First-principles data

BaTl2MoWO8 (R3m) | GAM (remark: doubtful: it includes the strain energy of another functional's geometry) | enthalpy of formation -1.85 eV/atom
Ca2VO4 (calcium vanadium oxide) (Pbam), ferromagnetic | DFT (PBEsol) | enthalpy of formation -2.79 eV/atom
intermetallic Y3Ni4Zn2 (C2/m) | vdW-DF2 (remark: doubtful: it includes the strain energy of another functional's geometry) | enthalpy of formation -0.41 eV/atom
AuRhS2 (P63/mmc) | DFT (r2SCAN) | enthalpy of formation -0.51 eV/atom